Crystal	System	Method	Remark	Strongest-binding-site segregation energy, relative to the most stable site in bulk Mo (negative if bound) [eV]
Ta at the Σ5 (310)[001] symmetric tilt grain boundary in bcc Mo	1.27 solute atoms per nm²	RPBE	the same calculation in r2SCAN missed its lab check; the solute's site lies off the boundary plane	0.01